At the HSE06 hybrid DFT level, HfO2 (space group P4_2/nmc) (uniaxial strain ∥ [110]: +1.6%) shows a calculated band gap of 6.2 eV. Experiment gives unstrained HfO2 (phase not stated) a band gap of 5.5 eV (approximate). According to PET-MAD-S 1.6 (machine-learned potential), Sn (space group Cmcm) (+3% biaxial strain in the (001) plane, other dimensions held) has an E_strained − E_unstrained of 17.26 meV atom⁻¹ and a ⟨σ∥⟩ (tension positive) of 2.272 GPa. At the TASK level, HLiS (space group Pmc2_1) shows a calculated smallest direct gap of 4.946 eV. According to HSE06+D3(BJ), SnTe2 (space group P6_3mc) (uniaxial strain ∥ [0001]: -3%) has a calculated band gap of 0.0 eV. According to r2SCAN meta-GGA, Ga4N3P (space group Amm2) has a θD from elastic constants of 546.8 K. At the WC level, IrNb7 (space group R-3m) shows an electronic density of states near the Fermi level (within about 0.4 eV) of 0.846 states/eV per atom. At the r2SCAN meta-GGA level, CdS2Se3Zn4 (space group R3m) shows a cell volume per atom of 23 Å3/atom. At the Stillinger-Weber (force field) level, Hg2SeTe2Zn (space group P3m1) shows a cell volume per atom of 30 Å3/atom.